First-principles data

Tb5Ge3B (P63/mcm, No. 193) by DFT-r2SCAN -> density ρ 8.20 g/cm^3
ordered AuIn0.5Ga0.5Se2 (I-4, No. 82) by r2SCAN+rVV10 -> density ρ 7.24 g/cm^3
Sr2FeMoO6 (C2/m, No. 12) by r2SCAN+U -> density ρ 5.71 g/cm^3 [expt.: Sr2FeMoO6 (double perovskite, P4/mmm): density = 5714 kg/m³, or 5.714 g/cm³]
BaNi4Si12 (Im-3, No. 204) by DFT-r2SCAN -> density ρ 4.36 g/cm^3
YInTe3 (Ama2) by r2SCAN+rVV10 (remark: elastically unstable) -> density ρ 5.16 g/cm^3
SrCa14Y (Amm2) by DFT-r2SCAN -> density ρ 1.77 g/cm^3
FeSb(PO4)2 (P21/m) by r2SCAN+U+rVV10 -> density ρ 4.08 g/cm^3
beta-Ni3Sb by DFT-r2SCAN (remark: elastically unstable) -> density ρ 9.81 g/cm^3